First-principles data

Formula	Space group	Functional	Shear modulus [GPa]	Young's modulus [GPa]	Poisson's ratio ν	Crystallographic density D_x [g cm⁻³]	Incompressibility K [GPa]	Elastic anisotropy (universal index)
AgH2As3O9	P-1, No. 2	r²SCAN	21.2	54.7	0.29	4.46	40.6	2.7
SnP2	Pa-3, No. 205	r²SCAN	41.9	106	0.27	4.75	76.5	0.17
Ag2Hg7P8I6	C2/m	r²SCAN+rVV10	20.0	53.4	0.33	7.31	52.9	0.82
Ta4N5	I4/m, No. 87	r²SCAN	182	457	0.26	13.1	311	0.52